Calculated properties

PbSn₂Ca₃Se₆ (C2/m, no. 12)
functional: r2SCAN+SOC
energy of mixing ΔE_mix (reference states: CaPbSe₂ and CaSnSe₂, both in space group P4/mmm): -0.371 meV atom⁻¹